Calculated properties

A sheet of CuF<sub>2</sub> (lattice parameters set to AgF<sub>2</sub> values) was studied in GGA-PBEsol (remark: doubtful), where its E<sub>vac</sub> − E<sub>F</sub> equals 7.16 eV.

Within GGA-PBEsol, a sheet of Pd5AlI2 (+1.5% uniaxial strain in its plane, at right angles to a shortest lattice vector) is found to have an E<sub>vac</sub> − E<sub>F</sub> of 4.31 eV.

A sheet of NbWS<sub>2</sub>Te<sub>2</sub> was studied in GGA-PBEsol (remark: doubtful), where its E<sub>vac</sub> − E<sub>F</sub> equals 4.85 eV.

A sheet of TiSe<sub>2</sub> was studied in GGA-PBEsol, where its E<sub>vac</sub> − E<sub>F</sub> equals 5.32 eV.

A sheet of PtPdAsI was studied in GGA-PBEsol (remark: doubtful), where its E<sub>vac</sub> − E<sub>F</sub> equals 4.83 eV.

Within GGA-PBE, a sheet of Sb2TaNbS8 is found to have an E<sub>vac</sub> − E<sub>F</sub> of 5.58 eV.

Within r²SCAN, a sheet of PdTa2Se5 is found to have an E<sub>vac</sub> − E<sub>F</sub> of 5.15 eV.

Within GGA-PBEsol, a sheet of CoBr<sub>2</sub> (uniaxial strain ε<sub>xx</sub> = +0.8%, x ∥ shortest lattice vector) is found to have an E<sub>vac</sub> − E<sub>F</sub> of 5.69 eV.

Within GGA-PBEsol, a sheet of SnVS<sub>4</sub> (uniaxially strained in-plane by +1%, normal to a shortest lattice vector) is found to have an E<sub>vac</sub> − E<sub>F</sub> of 5.93 eV.

A sheet of MoSSe was studied in HSE (remark: doubtful: the step to a band edge, which was taken from another method's bands, may not hold here), where its E<sub>vac</sub> − E<sub>F</sub> equals 4.46 eV.

A sheet of Mo3SnTe8 (+2.4% biaxial strain in its plane) was studied in r2SCAN+rVV10 (remark: doubtful), where its E<sub>vac</sub> − E<sub>F</sub> equals 4.76 eV.

A sheet of SnTiSe<sub>4</sub> was studied in GGA-PBEsol, where its E<sub>vac</sub> − E<sub>F</sub> equals 5.69 eV.

A sheet of V<sub>2</sub>SnS<sub>6</sub> was studied in GGA-PBEsol, where its E<sub>vac</sub> − E<sub>F</sub> equals 5.75 eV.

Within GGA-PBEsol, a sheet of VMoSe4 (on the lattice of WMoSe4) (remark: doubtful) is found to have an E<sub>vac</sub> − E<sub>F</sub> of 5.49 eV.

A sheet of Ge was studied in PBE+D3(BJ) (remark: doubtful), where its E<sub>vac</sub> − E<sub>F</sub> equals 4.62 eV.

Within r²SCAN, a sheet of GeSb<sub>2</sub>Se<sub>4</sub> (biaxial strain ε<sub>∥</sub> = +3.6%) (remark: doubtful) is found to have an E<sub>vac</sub> − E<sub>F</sub> of 5.23 eV.